Computed values

compound; case; method; remark; E_max(proposed path) − E(adsorbed reactant) [eV]; highest energy on the proposed pathway, relative to the vapor-phase reactant [eV]
surface step Al(CH3)2Cl(ads) → Al(CH3)Cl(ads) + CH3(ads) on Al/Ir-terminated IrAl(110) with a preadsorbed CH2CHCH2 coverage of 2.9 nm⁻²; 1.02 nm² cell; RPBE//rev-vdW-DF2; no saddle, and the path may rise further; 0.33; 0.19